Computed values

Formula, System, Theory, "d_Cl-Zr (new bond, product) [Å]"
β-ZrF4(100), "ligand transfer F* + HCl → Cl* + HF, which hands Cl to a top Zr atom (originally bonded to 6 F), 1.54 nm² cell", r²SCAN+rVV10, 2.32